Calculated properties

* elementary step CHCHO* + O* → CCHO* + OH* on Mo(321): harmonic transition-state theory on r2SCAN+rVV10//rev-vdW-DF2 (remark: the same calculation in rev-vdW-DF2 missed its lab check on barriers) base-10 logarithm of the per-site forward rate constant in s⁻¹ at 200 °C and unit coverages 1.7, base-10 logarithm of the per-site forward rate constant in s⁻¹ at 300 °C and unit coverages 3.7, base-10 logarithm of the per-site forward rate constant in s⁻¹ at 400 °C and unit coverages 5.0, lg(k_rev/s⁻¹) at 300 °C, site-normalised, unit coverages 4.0
* elementary step CH3CNHCH2* → CH3CNCH2* + H* at the Ni/Si-terminated (111) surface of NiSi: harmonic transition-state theory on RPBE//rev-vdW-DF2 log10(kf/s⁻¹) at 200 °C -0.4, log10(kf/s⁻¹) at 300 °C 1.7, log10(kf/s⁻¹) at 400 °C 3.3, lg(k_rev/s⁻¹) at 300 °C, site-normalised, unit coverages 0.0
* the reaction MoF2* → MoF* + F* on Mo/N-terminated β-Mo2N(001): harmonic transition-state theory on optB88-vdW//rev-vdW-DF2 (remark: the same calculation in rev-vdW-DF2 missed its lab check on barriers) log10(kf/s⁻¹) at 200 °C 6.0, log10(kf/s⁻¹) at 300 °C 7.3, log10(kf/s⁻¹) at 400 °C 8.3, lg(k_rev/s⁻¹) at 300 °C, site-normalised, unit coverages 8.7
* the reaction CH3CH2C* → CH3CHC* + H* on Co/Si-terminated CoSi(100): harmonic transition-state theory on optB88-vdW//rev-vdW-DF2 (remark: the same calculation in rev-vdW-DF2 missed its lab check on barriers) log10(kf/s⁻¹) at 200 °C 5.9, log10(kf/s⁻¹) at 300 °C 7.2, log10(kf/s⁻¹) at 400 °C 8.1, lg(k_rev/s⁻¹) at 300 °C, site-normalised, unit coverages 9.2
* reaction Hf(N(CH3)2)2(NH2)* → Hf(N(CH3)2)2(NH)* + H* on Hf/N-terminated HfN(100): harmonic transition-state theory on rev-vdW-DF2 (remark: this method missed its lab check on barriers; the program warned about an electronic state; the barrier may be too low, as DFT didn't follow the whole path) log10(kf/s⁻¹) at 200 °C 6.2, log10(kf/s⁻¹) at 300 °C 7.3, log10(kf/s⁻¹) at 400 °C 8.2, lg(k_rev/s⁻¹) at 300 °C, site-normalised, unit coverages 0.6
* bond scission of adsorbed SiSiSi that gives Si2* and Si* on ruthenium (0001): harmonic transition-state theory on rev-vdW-DF2 (remark: this method missed its lab check on barriers; an adsorbate's atoms are at most weakly bonded to each other) log10(kf/s⁻¹) at 200 °C 10.4, log10(kf/s⁻¹) at 300 °C 10.8, log10(kf/s⁻¹) at 400 °C 11.0, lg(k_rev/s⁻¹) at 300 °C, site-normalised, unit coverages 10.6
* elementary step CH3CO* + O* → CH2CO* + OH* on Ir(211): harmonic transition-state theory on r2SCAN+rVV10//rev-vdW-DF2 (remark: the same calculation in rev-vdW-DF2 missed its lab check on barriers; the barrier may be too low, as DFT didn't follow the whole path) base-10 logarithm of the per-site forward rate constant in s⁻¹ at 200 °C and unit coverages -5.1, base-10 logarithm of the per-site forward rate constant in s⁻¹ at 300 °C and unit coverages -2.2, base-10 logarithm of the per-site forward rate constant in s⁻¹ at 400 °C and unit coverages -0.2, lg(k_rev/s⁻¹) at 300 °C, site-normalised, unit coverages 0.1
* the reaction SiBrCl3* → SiCl3* + Br* on Si-terminated tetragonal WSi2(112): harmonic transition-state theory on RPBE//rev-vdW-DF2 (remark: the reactant is unbound in this method, so this means little) log10(kf/s⁻¹) at 200 °C 5.8, log10(kf/s⁻¹) at 300 °C 7.0, log10(kf/s⁻¹) at 400 °C 7.8
* RhCl(PF3)2(a) + BH2(a) → Rh(PF3)2(a) + BH2Cl(a) on a Rh(211) surface: harmonic transition-state theory on RPBE//rev-vdW-DF2 (remark: a bond is so stretched that an adsorbate may be little more than its pieces; the barrier may be far too high, as the path may not begin at the reactant's lowest pose; the path may not begin at the reactant's pose; only an estimate, as no saddle converged; further bonds break past the saddle) base-10 logarithm of the per-site forward rate constant in s⁻¹ at 200 °C and unit coverages 3.5, base-10 logarithm of the per-site forward rate constant in s⁻¹ at 300 °C and unit coverages 5.0, base-10 logarithm of the per-site forward rate constant in s⁻¹ at 400 °C and unit coverages 6.1
* the reaction CH3NH* → CH2NH* + H* on Sc/Si-terminated ScSi(010) (axes c < a < b): harmonic transition-state theory on rev-vdW-DF2 (remark: this method missed its lab check on barriers) log10(kf/s⁻¹) at 200 °C 1.1, log10(kf/s⁻¹) at 300 °C 3.1, log10(kf/s⁻¹) at 400 °C 4.6, lg(k_rev/s⁻¹) at 300 °C, site-normalised, unit coverages 6.9
* elementary step CH3OH* → CH2OH* + H* at the Al/Ir-terminated (110) surface of IrAl: harmonic transition-state theory on r2SCAN+rVV10//rev-vdW-DF2 (remark: the same calculation in rev-vdW-DF2 missed its lab check on barriers) log10(kf/s⁻¹) at 200 °C 5.3, log10(kf/s⁻¹) at 300 °C 6.4, log10(kf/s⁻¹) at 400 °C 7.2, lg(k_rev/s⁻¹) at 300 °C, site-normalised, unit coverages 2.3, common logarithm of the reaction probability per molecule striking the surface from the gas at 300 °C -2.6
* reaction of adsorbed NH3 with adsorbed I to form adsorbed NH2 and adsorbed HI on the Si-terminated (112) surface of MoSi2 in the tetragonal structure: harmonic transition-state theory on optB88-vdW//rev-vdW-DF2 (remark: the same calculation in rev-vdW-DF2 missed its lab check on barriers; a lower minimum lies just before the saddle) base-10 logarithm of the per-site forward rate constant in s⁻¹ at 200 °C and unit coverages 2.6, base-10 logarithm of the per-site forward rate constant in s⁻¹ at 300 °C and unit coverages 4.6, base-10 logarithm of the per-site forward rate constant in s⁻¹ at 400 °C and unit coverages 5.9
* *SiHOCH3 → *CH3O + *SiH on the Si-terminated (10-12) facet of TaSi2: harmonic transition-state theory on optB88-vdW//rev-vdW-DF2 (remark: the same calculation in rev-vdW-DF2 missed its lab check on barriers; the surface itself rearranges) log10(kf/s⁻¹) at 200 °C 10.2, log10(kf/s⁻¹) at 300 °C 10.6, log10(kf/s⁻¹) at 400 °C 10.9
* reaction SiHCl* → SiH* + Cl* on Si-terminated ZrSi2(021) (axes c < a < b): harmonic transition-state theory on r2SCAN+rVV10//rev-vdW-DF2 (remark: the same calculation in rev-vdW-DF2 missed its lab check on barriers) log10(kf/s⁻¹) at 200 °C 7.5, log10(kf/s⁻¹) at 300 °C 8.4, log10(kf/s⁻¹) at 400 °C 9.0, lg(k_rev/s⁻¹) at 300 °C, site-normalised, unit coverages 0.9
* elementary step CH3N(C)CH2CN(CH3)CH3* + O* → CH3N(C)CH2CN(CH2)CH3* + OH* on Ni(111): harmonic transition-state theory on r2SCAN+rVV10//rev-vdW-DF2 (remark: the same calculation in rev-vdW-DF2 missed its lab check on barriers) base-10 logarithm of the per-site forward rate constant in s⁻¹ at 200 °C and unit coverages 1.3, base-10 logarithm of the per-site forward rate constant in s⁻¹ at 300 °C and unit coverages 3.5, base-10 logarithm of the per-site forward rate constant in s⁻¹ at 400 °C and unit coverages 5.1, lg(k_rev/s⁻¹) at 300 °C, site-normalised, unit coverages 3.1
* Al(C2H5)3* → Al(C2H5)2* + C2H5* on acac-precovered, Al-terminated θ-CuAl2(001) (2.2 acac/nm²), 1.83 nm² cell, acac: acetylacetonate: harmonic transition-state theory on RPBE//rev-vdW-DF2 (remark: the surface itself rearranges; the layer rearranges into a higher form than its reference, and a lower one may exist; the layer has a lower arrangement that the search missed; only an estimate, as no saddle converged; may be too fast, as any rise to the separated fragments isn't counted; the reactant is unbound in this method, so this means little) log10(kf/s⁻¹) at 200 °C 0.2, log10(kf/s⁻¹) at 300 °C 2.1, log10(kf/s⁻¹) at 400 °C 3.5